Simulation summary

| formula | symmetry | case | functional | result | observed |
|---|---|---|---|---|---|
| MoSi2-type Au2Al | I4/mmm | - | PET-OMAD-S (machine-learned potential) | volume 16.1 Å³ per atom | - |
| D019 Co3W | P63/mmc | - | PBE | density of states within about 0.2 eV of the Fermi level 0.652 states/eV per atom; spin polarisation near the Fermi level -16.94 %; largest spin moment on one atom 0.392 μB | - |
| coesite (silicon dioxide) | C2/c | - | r2SCAN | lattice constant a 7.149 Å; lattice constant b 12.40 Å; lattice constant c 7.138 Å | a = 7.143, c = 12.36 Å (coesite, 296 K, monoclinic setting with gamma = 120 deg, X-ray diffraction, on the paper's own axes) |
| VZrHfTe6 | Cm | ultrathin sheet, 2-layer stack | PBE+D3(BJ) | cleavage energy 0.57 J/m² | - |
| WVN2 | Imm2 | - | PBE | volume 9.5 Å³ per atom | - |
| AgInTe2 | R3m | (11-20) surface, 4.7 Å film | PET-MAD-S 1.6 (machine-learned potential) | surface energy 0.19 J/m² | - |
| NbTi3N4 | P4/mmm | (110) slab, 6.5 Å thick | PBE | work function 2.87 eV | - |
| Cu2SrSb2 | P4/nmm | (110) slab, 4.5 Å thick | WC | density of states within about 0.2 eV of the Fermi level 0.413 states/eV per atom | - |